Compound, System, Method, Remark, log10 of the stability constant at 25 °C
reaction [Ga(C2H4NO2)(H2O)4]²⁺ + C2H4NO2⁻ ⇌ [Ga(C2H4NO2)2(H2O)2]⁺ + 2 H2O in aqueous solution, "ligand, in any protonation state: glycinate", r2SCAN-D4/SMD//B3LYP-D4 with 12 explicit outer waters, the same calculation in ωB97M-V/SMD missed its lab check; the method's mean absolute error on like measurements is 1.9 log units, 7.7
reaction [Ga(H2O)6]³⁺ + C2H3O2⁻ ⇌ [Ga(C2H3O2)(H2O)5]²⁺ + H2O in aqueous solution, "ligand, in any protonation state: acetate", PBE0-D3(BJ)/SMD//B3LYP-D4 with no outer waters, the same calculation in ωB97M-V/SMD missed its lab check; the method's mean absolute error on like measurements is 8.8 log units, 14.9
replacement of H2O in [ZrCl4(H2O)2] by Cl⁻ to form [ZrCl5(H2O)]⁻ in aqueous solution, -, r2SCAN-D4/SMD//B3LYP-D4 with no outer waters, the same calculation in ωB97M-V/SMD missed its lab check; the method's mean absolute error on like measurements is 8.8 log units, 8.3
complexation equilibrium [Pb(H2O)6]²⁺ + HPO4²⁻ ⇌ [Pb(HPO4)(H2O)3] + 3 H2O in water, "ligand, in any protonation state: phosphate", ωB97M-V/C-PCM//B3LYP-D4 with no outer waters, the same calculation in ωB97M-V/SMD missed its lab check, 23.4